Computed values

1. Sc₃FeO₆ (scandium iron oxide) [R3̄]: PBEsol (remark: not the ground state) elastic modulus C44 74.99 GPa, largest on-site spin moment 3.922 μB, Voigt-Reuss-Hill Poisson ratio ν_VRH 0.316, vL (polycrystal) 8.241 km s⁻¹, polycrystalline shear wave velocity 4.274 km s⁻¹, θD from the mean sound velocity 633.7 K